First-principles data

GeSi15 (#146), neutral Si monovacancy (VSi) (site 1 of 7), 32-atom cell / v2-sregTM / density of electronic states g(E) within roughly 0.4 eV on either side of the Fermi level: 0.178 states/eV per atom
Pb2Bi2S3Po2 (#164), neutral H interstitial defect (H_i), 36-atom cell, from the pure elements / vdW-DF-C09 (remark: doubtful: it includes the strain energy of another functional's geometry) / E_form: 1.77 eV
Sr3Pd7Al2 (#12), neutral Al antisite on the Sr site (AlSr) (16-fold site), 36-atom cell / r2SCAN / density of electronic states g(E) within roughly 0.4 eV on either side of the Fermi level: 0.374 states/eV per atom
SnGe9Si6 (R3m), neutral Ge vacancy (site 5 of 9), 48-atom cell, from the pure elements / HSE06 (remark: doubtful: it includes the strain energy of another functional's geometry) / E_form: 3.29 eV
Sr2CuO2Cl (#166), F dopant on an O site (FO), 1 in 8 / PBEsol+U+D3 / net μ_spin per cell: 1 Bohr magnetons / highest spin moment of any atom: 0.394 Bohr magnetons
Cu3SbSe4 (Pmn21), Bi substituting for Se (site 1 of 3), 1 in 16 / LDA (remark: doubtful: it includes the strain energy of another functional's geometry) / energy of substitution: 0.99 eV
V2CrCo (P4/mmm), (110) surface, 4.1 Å film / PBEsol+SOC (remark: doubtful: it includes the strain energy of another functional's geometry) / E_surf: 2.91 J/m2
Pt3Te2 (10-10) (#155), 7.8 Å film / PBEsol / vacuum work function: 4.71 eV
W5S7Se3, Sb substituting for S (site 3 of 7) in a sheet, 1 in 14 / PBEsol / computed largest spacing between adjacent energy levels near the Fermi level: 1.563 eV / computed ε(lowest unoccupied) − ε(highest occupied): 0.032 eV
Nb2CrFe3 (#166) / PBEsol / density of electronic states g(E) within roughly 0.4 eV on either side of the Fermi level: 1.333 states/eV per atom
TiNb4 (100) (#12), 13.4 Å film / LDA / computed band gap E_g: 0.00 eV
Pt7Ag2 (0001) (#162), 13.8 Å film / PET-MAD-S 1.6 (machine-learned potential) / E_surf: 1.42 J/m2
Ba5Bi2P (P-1), neutral Ba vacancy (13-fold site), 32-atom cell, from the pure elements / HSE06 (remark: doubtful: it includes the strain energy of another functional's geometry) / E_form: 0.40 eV
Y2CoZn (110) (#225), 12.0 Å film / LDA / vacuum work function: 3.50 eV
PdCo3SiGe3 (#8), Cu dopant on a Pd site (CuPd), 1 in 4 / r2SCAN / energy of substitution: 0.78 eV
Si2Sb2Te3S3 (#1) / LMBJ / computed band gap E_g: 1.04 eV
Mg4PdAl (100) (#97), 6.7 Å film / MS-B86bl (remark: doubtful) / density of electronic states g(E) within roughly 0.2 eV on either side of the Fermi level: 0.432 states/eV per atom
Sc5In4Ga (101) (#123), 9.4 Å film / r2SCAN / mean nearest-neighbor separation: 2.982 Å / extent of the slab's atomic coordinates along the surface normal: 8.880 Å / shortest nearest-neighbor distance: 2.763 Å
MgNi5P2 (010) (#71), 15.9 Å film / PBEsol / computed band gap E_g: 0.00 eV
RhCoPt2 (11-20) (#166), 6.7 Å film / HSE06 / density of electronic states g(E) within roughly 0.2 eV on either side of the Fermi level: 0.333 states/eV per atom / spin polarization near the Fermi level: -27.56 % / highest spin moment of any atom: 2.402 Bohr magnetons
MgCuInTe3 (010) (#8), 4.4 Å film / HSE03 / valence band maximum below the vacuum level: 5.52 eV
Sn8Si7C (#8), neutral native Sn interstitial (Sn_i), 48-atom cell, from the pure elements / r2SCAN (remark: doubtful: it includes the strain energy of another functional's geometry) / E_form: 2.71 eV
Cd2GeAs4 (#62), In dopant on a Ge site (InGe), 1 in 4 / r2SCAN / a-axis lattice constant: 7.276 Å / unit cell dimension b: 7.565 Å / cell parameter along the c axis: 12.79 Å / mean dopant–neighbour distance over the 4 closest atoms: 2.618 Å / per-atom volume change ΔV/V_0: 1.361 %
HMnCl3 (P-1), sheet, 1 layer / rVV10 (remark: not the ground state) / magnetic moment per atom: 1.00 μ_B/atom